compound, case, theory, remark, result
Mg grain-boundary diffusion in the Σ = 11 (113)[1-10] symmetric tilt GB of FCC Al, -, r²SCAN, this method missed its lab check, migration barrier of the pair of substitutional Mg and a vacancy on Al sites (along [1-10]) 0.64 eV; migration barrier of the pair of substitutional Mg and a vacancy on Al sites (along [33-2]) 1.02 eV
substitutional fluorine impurity (F_O) in amorphous In-Ga-Zn-O of composition In:Ga:Zn = 3:1:2, "at an O site originally bonded to Zn at 1.93 Å, Zn at 1.94 Å, In at 2.05 Å", r²SCAN, a learned potential made the glass; not checked against measurements; one site in one model, "Fermi level, counted upwards from the conduction band minimum, at which the ion takes two electrons and parts into a neutral O vacancy and a distant ion (charge +1) 0.85 eV"
cuprite (Cu2O), "N substitutional on O, net spin 2 μB at charge +1 and 1 μB at charge 0", HISS, such values missed their lab check, emission width at 0 K (electron capture at charge +1) 0.13 eV
clean TiN(100) after substituting O for N at 1.4 nm⁻², "recoil ejection of Ti from the surface, kick along the outward normal to the Ti atom, which has 4 Ti-N and 1 Ti-O bonds to the surface and lies 0.20 Å below the highest atom, 0.71 nm² cell at 0 K, one trajectory after a recoil of 8.854 eV", r2SCAN molecular dynamics, -, greatest force pulling the Ti back 3.99 eV/Å; rise of the Ti at the greatest force 1.42 Å; angle of its flight from the normal (as the Ti comes clear) 22 degrees; kinetic energy of its lateral motion (as the Ti comes clear) 0.09 eV; kinetic energy of the slab (as the Ti comes clear) 0.44 eV; largest displacement in the slab (as the Ti comes clear) 0.16 Å
gaseous SiH2Br2, name: dibromosilane, binary-encounter-Bethe (BEB) theory on G0W0 levels//ωB97X-D3(BJ), not checked against measurements, total electron-impact ionization cross section at 12 eV 0.397 Å²; total electron-impact ionization cross section at 15 eV 2.30 Å²; total electron-impact ionization cross section at 20 eV 5.56 Å²; total electron-impact ionization cross section at 30 eV 9.57 Å²; total electron-impact ionization cross section at 50 eV 12.1 Å²; total electron-impact ionization cross section at 70 eV 12.2 Å²
non-crystalline In–Ga–Zn oxide with [In]:[Ga]:[Zn] = 1:2:1, metal atom (of those within 4 Å) whose 1s level changes most at an O vacancy (charge +2), LAK on r2SCAN geometries, "such values missed their lab check, which had only other elements; a learned potential made the glass; some sites aren't minima in HSE06; some sites include a lasting rearrangement of the glass", size of the quadrupole coupling C_Q of ¹¹⁵In (mean over 6 sites where that is In) 227 MHz; size of the quadrupole coupling C_Q of ¹¹⁵In (lowest of 6 sites where that is In) 154 MHz; size of the quadrupole coupling C_Q of ¹¹⁵In (highest of 6 sites where that is In) 308 MHz; scatter (1σ) of the size of the quadrupole coupling C_Q of ¹¹⁵In (over 6 sites where that is In) 64 MHz
non-crystalline In–Ga–Zn oxide with [In]:[Ga]:[Zn] = 4:1:1, "O atom (bonded to 3 In and 1 Zn; 2.81 Å from the defect) at an O vacancy (charge 0; the missing O was bonded to 2 In, 1 Ga and 1 Zn; nearest metals Zn at 1.7 Å, Ga at 2.0 Å, In at 2.4 Å, In at 2.6 Å and Ga at 3.2 Å)", r²SCAN, not checked against measurements; a learned potential made the glass; with the core hole its sign may differ, initial-state O 1s binding-energy shift (relative to its element's mean in the defect-free film) -0.33 eV; initial-state O 1s binding-energy shift (relative to the same atom without the defect) -0.15 eV
amorphous In-Ga-Zn oxide (In:Ga:Zn = 1:1:4), "O atom (bonded to 1 In and 3 Zn at 2.00 to 2.05 Å), defect-free, quenched sample 5", r²SCAN, "such values missed their lab check; a learned potential made the glass; the sign means little, as η is near 1", quadrupole coupling C_Q of ¹⁷O -3.17 MHz; field-gradient asymmetry η 0.95